First-principles data

Compound & Symmetry & Theory & Result \\
\hline
orthorhombic ordered ZnSe0.2Te0.8 & Imm2, No. 44 & PET-OMat-S (machine-learned potential) & shear modulus (Hill average) 21.79 GPa; Young's modulus (Hill average) 56.13 GPa; Poisson's ratio (Hill average) 0.288; longitudinal speed of sound in a polycrystal 3.690 km/s; transverse speed of sound in a polycrystal 2.014 km/s; elastic Debye temperature 219.4 K \\
tetragonal PtSeO4 & I-4, No. 82 & GGA-PBEsol & shear modulus (Hill average) 32.19 GPa; Young's modulus (Hill average) 79.67 GPa; elastic constant C11 188.0 GPa; elastic constant C12 -22.40 GPa; elastic constant C13 31.38 GPa; elastic constant C33 49.69 GPa \\